Calculated properties

According to DD-PBE0 on HSE06 geometries, a Zr$_{Al}$-Ge$_{Al}$ pair in corundum (aluminum(III) oxide) (charge -1, spin 1/2, about C3 symmetry) has a total aluminum spin population of 0.01 electrons, a total germanium spin population of 0.41 electrons, a total oxygen spin population of 0.38 electrons and a total zirconium spin population of 0.19 electrons.
According to DD-PBE0 on HSE06 geometries, Os on Al's site in wurtzite AlN (P63mc) (charge -2, spin 3/2, about C3v symmetry) has a total aluminum spin population of 0.37 electrons, a total nitrogen spin population of 0.66 electrons and a total osmium spin population of 1.97 electrons.